{"formula": "amorphous W36Si54C10", "case": "melt-quenched", "xc": "DFT-PBEsol", "remark": "a learned potential made the glass", "shortest distance from C to the nearest C [Å]": 2.67, "shortest distance from C to the nearest W [Å]": 1.94, "shortest distance from C to the nearest Si [Å]": 1.83, "shortest distance from W to the nearest W [Å]": 2.52, "shortest distance from W to the nearest Si [Å]": 2.38, "shortest distance from Si to the nearest Si [Å]": 2.28}